DFT results

Calculations on a single Sn adatom at an A step (with a square microfacet) of Pd(111) with transition-state theory on PBEsol (remark: the same calculation in r2SCAN+rVV10 missed its lab check on barriers) yield a rate constant k(25 °C) per path for hops along the step's lower edge of 220000 s⁻¹, a rate constant k(100 °C) per path for hops along the step's lower edge of 5.9e+06 s⁻¹, a rate constant k(250 °C) per path for hops along the step's lower edge of 2.5e+08 s⁻¹ and a rate constant k(400 °C) per path for hops along the step's lower edge of 2e+09 s⁻¹. With transition-state theory on RPBE with r²SCAN+rVV10's prefactor, we obtain for a single Co adatom at a type-A step edge (square microfacet) of Re(0001) (remark: the same calculation in r2SCAN+rVV10 missed its lab check on barriers; functionals disagree on its spin) a rate constant k(25 °C) per path for hops along the step's lower edge of 0.0028 s⁻¹, a rate constant k(100 °C) per path for hops along the step's lower edge of 3.3 s⁻¹, a rate constant k(250 °C) per path for hops along the step's lower edge of 11000 s⁻¹ and a rate constant k(400 °C) per path for hops along the step's lower edge of 930000 s⁻¹.